Simulation summary

| formula | space group | case | theory | result |
|---|---|---|---|---|
| trigonal Li₂ZnSe₂ | P3m1, No. 156 | - | r2SCAN+rVV10 | average volume per atom 18.8 A^3/atom |
| (110) orthorhombic ThMoSi₂ surface | Pnma, No. 62 | - | r2SCAN+rVV10 | surface energy γ 1.86 J/m^2 |
| CaGaO(BO3) | Ccc2 | - | r2SCAN meta-GGA | ΔHf -2.71 eV per atom |
| LiBiBr4 | P2/c | - | r2SCAN+rVV10 | B0 24 GPa |
| orthorhombic BaSn₂O₅ | Cmce, No. 64 | - | HSE06 hybrid DFT | ΔHf -1.93 eV per atom |
| orthorhombic Li₂SnSeS₂ | Cmc2₁, No. 36 | - | HSE06 hybrid DFT | ΔHf -0.98 eV per atom |
| ErCu4Be | R3m | (01-12) surface | r2SCAN meta-GGA | surface energy γ 1.70 J/m^2 |
| (100) cubic Yb₃AlO surface | Pm3̄m, No. 221 | - | r2SCAN meta-GGA | r2SCAN molecular adsorption energy of NH₃ -0.80 eV |
| orthorhombic CdPtRh₂O₆ | Cmmm, No. 65 | - | r2SCAN meta-GGA | maximum local moment m_max 0.34 μ_B; net magnetization 0.15 T; magnitude of the spin polarisation P at the Fermi energy 62 %; energy change from FM to the most stable non-FM ordering 11 meV per magnetic atom |
| tetragonal Zr₃GeO₈ | I4̄2m, No. 121 | ion: H, by: interstitial, directions: 3 | a search for hops corrected in HSE06 (with a learned potential, which alone relaxed some or all structures) | 3D migration barrier of interstitial H (HSE06) 1.001 eV |
| tetragonal DyRh₂Ge₂ | I4/mmm, No. 139 | - | r2SCAN meta-GGA | B0 148 GPa |
| orthorhombic CaNiGe₂ | Cmcm, No. 63 | - | DFT (PBEsol) | B0 85 GPa |
| monoclinic Ag₂ZnSiO₄ | Pc, No. 7 | - | r2SCAN, harmonic | min. optical phonon freq. at Γ (DFT-r2SCAN, neg. if imag.) 40 cm^-1; r2SCAN wavenumber of the highest optical mode at Γ excluding the non-analytical term 930 cm^-1; minimum r2SCAN phonon frequency at cell-doubling zone-boundary points (negative if imaginary) 30 cm^-1; softest unstable phonon frequency calculated with the r2SCAN functional (negative, or 0 if there is none) 0 cm^-1; highest lattice vibrational frequency from the r2SCAN meta-GGA 956 cm^-1; average phonon frequency ⟨ω⟩ calculated with r2SCAN 345 cm^-1 |
| trigonal Zr₆N | P3̄1m, No. 162 | - | r2SCAN+rVV10 | modulus of rigidity (G) 57 GPa; Young modulus 147 GPa |
| cubic NiCu₃ | Pm3̄m, No. 221 | O interstitial | r2SCAN meta-GGA | binding energy Eb of one inserted O atom 0.30 eV; volume change on inserting one O atom 10.9 Å^3; ΔM_tot of the cell on adding one O atom 0.00 μ_B |
| monoclinic CuBSeS | Cc, No. 9 | - | r2SCAN meta-GGA | modulus of rigidity (G) 61 GPa; Young modulus 154 GPa |
| ZnMn2O4 | I41/amd | - | HSE06 hybrid DFT | net magnetic moment μ 0.00 μB/atom |
| tetragonal Ac₂SnTe | I4₁/amd, No. 141 | - | r2SCAN meta-GGA | average volume per atom 39.5 A^3/atom |
| Zn4Te3Se | P-43m | - | HSE06 with spin-orbit coupling where it matters, at 300 K | hole density-of-states effective mass (HSE06) 0.77 m0 |
| tetragonal Ca₃TlBi₂ | P4/mmm, No. 123 | - | r2SCAN+rVV10 | average volume per atom 29.8 A^3/atom |
| monoclinic Fe₇Ge₃ | C2/m, No. 12 | - | r2SCAN+rVV10 | density 8.16 g/cm^3; energy above the lowest-energy combination of other phases 58 meV atom⁻¹; atomization energy per atom 4.69 eV per atom; DOS at the Fermi level 0.52 per eV per atom |
| orthorhombic BaPbGeO₄ | P2₁2₁2₁, No. 19 | - | HSE06 hybrid DFT | ΔHf -1.99 eV per atom |
| (010) monoclinic AgInMo₂O₈ surface | P2/c, No. 13 | - | r2SCAN meta-GGA | ionization potential (IP) 7.74 eV |
| monoclinic CsGaSe₃ | P2₁/c, No. 14 | - | r2SCAN+rVV10 | net magnetic moment μ 0.00 μB/atom |
| PbSb2O6-type CaSb₂O₆ | - | - | HSE06 hybrid DFT | calculated direct band gap 5.12 eV |
| tetragonal NdScSi | I4/mmm, No. 139 | - | r2SCAN meta-GGA | minimum directional plasma frequency 1.58 eV; maximum directional plasma frequency ωp,max 2.48 eV; rms electron velocity at the Fermi level 2.94 10⁵ m/s; ρλ 31.9 10⁻¹⁶ Ω m²; ρλ figure of merit along the optimum axis 25.4 10⁻¹⁶ Ω m²; resistivity–mean free path product along the least favorable axis 65.1 10⁻¹⁶ Ω m² |
| Gd2WO6 | P212121 | - | r2SCAN meta-GGA | modulus of rigidity (G) 61 GPa; Young modulus 161 GPa |
| (100) orthorhombic TaNi₃ surface | Pmmn, No. 59 | NSP calculation | r2SCAN+rVV10 | vacuum work function 4.99 eV |
| tetragonal Ba₄Al₂Te₂S₅ | P4/mbm, No. 127 | - | r2SCAN meta-GGA | net magnetic moment μ 0.00 μB/atom |
| tetragonal SmRuGe | P4/nmm, No. 129 | - | r2SCAN meta-GGA | B0 96 GPa |
| (261̄) monoclinic Nb₂Ni₇ surface | C2/m, No. 12 | NSP calculation | r2SCAN meta-GGA | surface energy γ 2.63 J/m^2 |
| orthorhombic Ti₂VC₃ | Pnma, No. 62 | - | r2SCAN meta-GGA | surface energy γ of the lowest-energy face in its most stable termination at the carbon-rich limit 1.50 J/m^2; work function Φ for the most stable facet and termination at the C-rich limit 4.08 eV |